crystal, space group, theory, CIELAB lightness, a*, b* (CIELAB color), C* value in CIELAB color space
MgIr6Al5, Immm, r2SCAN, 73, 1, 4, 4
Pd9 Sb1 Zn2, P4/mmm, r2SCAN, 83, 1, 1, 1
Zr2RhPd5, Pbam, r2SCAN, 83, -1, -2, 2
LaInAl, P-6m2, r2SCAN, 73, 2, -1, 3